{"compound": "O₆Sr₂TiZr", "space_group": "I4/m, tetragonal", "system": "at a pressure of 4 GPa", "method": "PBE", "average volume per atom [Å^3/atom]": 12.8}
{"compound": "AlInNSb", "space_group": "R3m, rhombohedral", "method": "LDA", "average volume per atom [Å^3/atom]": 20.8}